First-principles data

When Mn3FeTe6 in R3 is calculated with r2SCAN, the theoretical energy band gap is 0.00 eV.

We ran HSE06 on triclinic Ni9 S10 in P-1 and found that its theoretical energy band gap is 0.00 eV.

When orthorhombic Cd1 Mg1 Te2 in Pmc21 is calculated with GW (G0W0@r²SCAN), the theoretical energy band gap is 2.89 eV.

When MnCr2TiO6 in R3 is calculated with HSE06, the theoretical energy band gap is 3.11 eV.

We ran HSE06 on monoclinic Mo1 Na2 O6 U1 in P21/c and found that its theoretical energy band gap is 0.71 eV.

When orthorhombic Cr5 O18 Sr9 in Cmc21 is calculated with HSE06, the theoretical energy band gap is 2.04 eV.

When MoO2IBr in Cc is calculated with HSE06, the theoretical energy band gap is 0.86 eV.

We ran HSE06 on Rb2MnSe2S in P-1 and found that its theoretical energy band gap is 0.96 eV.